rhombohedral AlIrBa₂ (R3m, no. 160) by DFT-HSE06 -> volume 37.3 Å³ per atom
tetragonal SnBeLi₂Se₄ (I-4, no. 82) by SG4 -> volume 22.6 Å³ per atom
La2Ir4GaGe3 (P-4m2) by SevenNet-0 (machine-learned potential) -> elastic constant C44 21.32 GPa, Poisson's ratio (Hill average) 0.424, longitudinal speed of sound in a polycrystal 3.702 km/s, transverse speed of sound in a polycrystal 1.345 km/s, elastic Debye temperature 170.1 K
ZnTiN2 (P3m1) by DFT-PBEsol -> formation energy -0.92 eV per atom
cubic CdAg₇ (Fm-3m, no. 225) by SCAN+rVV10 -> density of states within about 0.2 eV of the Fermi level 0.272 states/eV per atom
orthorhombic ZnAg₂Br₄ (Aem2, no. 39) by PET-MAD-S 1.6 (machine-learned potential) (remark: without LO-TO splitting) -> highest zone-center phonon frequency 236 cm⁻¹
rhombohedral Sr₂AsCl (R-3m, no. 166) by DFT (LDA) (remark: doubtful: it includes the strain energy of another functional's geometry) -> formation energy -1.77 eV per atom
hexagonal InGeP (P6₃mc, no. 186) by OFR2 -> density of states within about 0.2 eV of the Fermi level 0.414 states/eV per atom
orthorhombic Ni₄RhFe (Amm2, no. 38) by DFT-r2SCAN -> density of states within about 0.2 eV of the Fermi level 0.749 states/eV per atom, spin polarisation near the Fermi level -68.77 %, largest spin moment on one atom 3.100 μB
orthorhombic TiMg₂SiN₄ (Pmn2₁, no. 31), +1.5% biaxial strain in the (001) plane, other dimensions held by DFT-PBEsol -> energy relative to the unstrained cell 5.941 meV/atom, mean in-plane stress, positive in tension 5.565 GPa
monoclinic C₁₀H₈N₂ (P2₁/c, no. 14), at 3 GPa by PBEsol+D3(BJ) -> hole mass (harmonic mean over directions) 2.760 m_e
monoclinic Cd₄Sn₃SeTe₆ (C2/m, no. 12) by DFT-r2SCAN -> calculated band gap 0.00 eV